Computed values

## wurtzite-stannite Cu2MgSiS4
LDA results
formation enthalpy: -0.78 eV/atom

## orthorhombic SnSe (Pnma, No. 62)
BEEF-vdW results
formation enthalpy: -0.47 eV/atom
measured: formation enthalpy -88.6 kJ/mol